DFT results

Crystal; Symmetry; Theory; Remark; Formation energy [eV per atom]
orthorhombic Ba3GeS3O2; Cmm2; PBEsol+D3; -; -2.09
orthorhombic Ag2GeSe2Te; Imm2; PBEsol; -; -0.11
tetragonal Hf2CB; I4_1/amd; r2SCAN; -; -0.80
monoclinic GaAlAs2; P2/m; r2SCAN; -; -0.31
AuAgCuZn; F-43m; RPA@r2SCAN; -; -0.12
hexagonal WTiRh6; P-6m2; vdW-DF2; doubtful: it includes the strain energy of another functional's geometry; -0.32
cubic Cs2KIrBr6; Fm-3m; PET-OMAD-S (machine-learned potential); -; -1.29
TiPdRhGa; I-4m2; r2SCAN; -; -0.82